Calculated properties

Compound	Space group	experimental value	Theory	Remark	E_form [eV atom⁻¹]
CuZrP2	P4/nmm, tetragonal	-	MS-B86bl	doubtful: it includes the strain energy of another functional's geometry	-0.78
CsAcS2	R3m, rhombohedral	-	PET-MAD-S 1.6 (machine-learned potential)	-	-2.17
ordered SrSnSe0.5S1.5	Cm, monoclinic	-	hybrid DFT (HSE06)	-	-1.35
ZnHfO3	R-3	-	DFT-PBEsol	-	-2.69
BaPt4Si4	I4/m, tetragonal	-	MS0	doubtful: it includes the strain energy of another functional's geometry	-0.76
KScO2	P63/mmc	-	DFT (r2SCAN)	-	-3.03
antifluorite lithia	-	formation enthalpy = -599 kJ/mol (298 K)	DFT (r2SCAN)	-	-1.98
CaMgZn2Al	I-4m2, tetragonal	-	hybrid DFT (HSE06)	doubtful: it includes the strain energy of another functional's geometry	-0.19
Hf4InN	P2/m, monoclinic	-	PET-OMat-S (machine-learned potential)	-	-0.69
Cu2Sn3	P6_3/mmc, hexagonal	-	MACE-MPA-0 (machine-learned potential)	-	0.01
L12 Ni3Ge	-	formation enthalpy = -117 kJ/mol	DFT-PBEsol	-	-0.35
Be4Sn4P4Bi3Sb	P1, triclinic	-	MACE-MPA-0 (machine-learned potential)	-	-0.02
Cs2UO4	I4/mmm	formation enthalpy = -1928 kJ/mol (298.15 K)	r²SCAN+D3(BJ)-ATM	-	-2.87
ilmenite-type MgGeO3	R-3	MgGeO3 (phase not stated): formation enthalpy = -1208.3 kJ/mol (298 K)	hybrid DFT (HSE06)	-	-2.25
Nb3Ni2	I4/mmm	-	DFT-PBEsol	-	-0.11
FeCo4Pt	P6/mmm, hexagonal	-	BEEF-vdW	doubtful: it includes the strain energy of another functional's geometry	0.00
Ru3Rh3Co	R3m, rhombohedral	-	MACE-MPA-0 (machine-learned potential)	-	0.08
titanium sesquioxide	Pbcn, orthorhombic	Ti2O3 (R-3c): formation enthalpy = -1518 kJ/mol (298 K)	DFT-PBEsol	-	-2.95
V3B3C	Cmcm	-	hybrid DFT (HSE06)	doubtful: it includes the strain energy of another functional's geometry	-0.82
ordered Zr0.5Hf0.5S1.5Te0.25Se0.25	Cm, monoclinic	-	r²SCAN+D3(BJ)	-	-1.72
Mn2FeAs	F-43m, cubic	-	PET-OMat-S (machine-learned potential)	-	-0.09
InGa4Te7	Pmn2_1, orthorhombic	-	vdW-DF3-opt2	doubtful: it includes the strain energy of another functional's geometry	-0.20
Pt2CoPdNi12	Fmm2, orthorhombic	-	revTPSS	doubtful: it includes the strain energy of another functional's geometry	0.01
CoPtCu2	P4mm	-	hybrid DFT (HSE06)	doubtful: it includes the strain energy of another functional's geometry	-0.12
ordered Ba0.5Sr0.5AuAs0.5P0.5	C222_1, orthorhombic	-	DFT-PBEsol	doubtful: it relaxed to a cell whose proportions differ from the given one's by over 8%	-0.84
RuIrO4	I4_1md, tetragonal	-	r²SCAN+rVV10	-	-1.12
CaTa3O8	Cm, monoclinic	-	MACE-MPA-0 (machine-learned potential)	-	-3.02
Al3In5P8	C2/m	-	MS1	doubtful: it includes the strain energy of another functional's geometry	-0.03
HfGeS	P4/nmm	-	DFT (r2SCAN)	doubtful: it includes the strain energy of another functional's geometry	-1.19
Zr4SiC2	Cmcm, orthorhombic	-	r²SCAN+SOC	doubtful: it includes the strain energy of another functional's geometry	-0.93
Pd8TeS	P-4	-	DFT-PBEsol	-	-0.21
RhGeTe	Pbca, orthorhombic	-	r²SCAN+D3(BJ)-ATM+SOC	-	-0.53